{"compound": "IrTi3", "space_group": "Immm", "system": "(010) facet, 8.8 Å film", "method": "hybrid DFT (HSE06)", "remark": "doubtful: it includes the strain energy of another functional's geometry", "E_surf [J/m2]": 2.27}
{"compound": "Ga6Y", "space_group": "P4/nbm", "system": "(101) facet, 9.2 Å film", "method": "DFT (LDA)", "remark": "doubtful: it includes the strain energy of another functional's geometry", "E_surf [J/m2]": 1.14}
{"compound": "Al2CuNi", "space_group": "R3m", "system": "(11-20) facet, 6.8 Å film", "method": "EAM (force field)", "E_surf [J/m2]": 1.35}
{"compound": "GaInTe3", "space_group": "C2", "system": "(100) facet, 6.4 Å film", "method": "DFT-PBEsol", "E_surf [J/m2]": 0.23}
{"compound": "Ru2Co2NiAl5", "space_group": "Amm2", "system": "(010) surface, 6.1 Å film", "method": "MACE-MPA-0 (machine-learned potential)", "E_surf [J/m2]": 2.13}
{"compound": "MoCa2O5", "space_group": "C2", "system": "(100) facet, 12.9 Å film", "method": "DFT (r2SCAN)", "E_surf [J/m2]": 1.06}
{"compound": "Cd3Zn2S2Se3", "space_group": "R3m", "system": "(11-20) surface, 8.2 Å film", "method": "PBEsol+D3(BJ)", "remark": "doubtful: it includes the strain energy of another functional's geometry", "E_surf [J/m2]": 0.60}
{"compound": "FeTaSi", "space_group": "Pnma", "system": "(100) facet, 9.2 Å film", "method": "PET-OMat-S (machine-learned potential)", "E_surf [J/m2]": 3.00}